Computed values

Calculations on an ordered monolayer of the amine C6H7N (R-NH2 → RNH2*, R = phenyl) on bare rutile TiO2(110) with optB88-vdW on rev-vdW-DF2 geometries (remark: not checked against measurements; sensitive to the slab's thickness; a small difference, which magnifies errors; at one density or more, not every molecule is bonded to the surface) yield an energy change per molecule added on taking the packing density from 3.49 to 5.23 per nm² (negative if energy is released) of -0.7 eV. Calculations on an ordered monolayer of the carboxylic acid C12H24O3 (R-COOH → RCOO* + ½ H2, R = 11-hydroxyundecyl) on bare Ni(111) with optB88-vdW on rev-vdW-DF2 geometries (remark: not checked against measurements; a small difference, which magnifies errors) yield an energy change per molecule added on taking the packing density from 3.85 to 4.81 per nm² (negative if energy is released) of -2.4 eV and an energy change per molecule added on taking the packing density from 4.81 to 5.50 per nm² (negative if energy is released) of -2.2 eV. Calculations on an ordered monolayer of the carboxylic acid C12H24O3 (R-COOH → RCOO* + ½ H2, R = 11-hydroxyundecyl) on bare (111)-oriented aluminum surface with optB88-vdW on rev-vdW-DF2 geometries (remark: not checked against measurements; a thicker slab binds a little more weakly; a small difference, which magnifies errors) yield an energy change per molecule added on taking the packing density from 3.63 to 4.15 per nm² (negative if energy is released) of -3.3 eV and an energy change per molecule added on taking the packing density from 4.15 to 4.84 per nm² (negative if energy is released) of -3.3 eV. With optB88-vdW on rev-vdW-DF2 geometries, we obtain for an ordered monolayer of the carboxylic acid C9H18O2 (R-COOH → RCOO* + ½ H2, R = octyl) on bare (111)-oriented iridium surface (remark: not checked against measurements; a thicker slab probably binds a little more strongly; a small difference, which magnifies errors) an energy change per molecule added on taking the packing density from 3.93 to 4.49 per nm² (negative if energy is released) of -1.6 eV and an energy change per molecule added on taking the packing density from 4.49 to 5.24 per nm² (negative if energy is released) of -1.7 eV.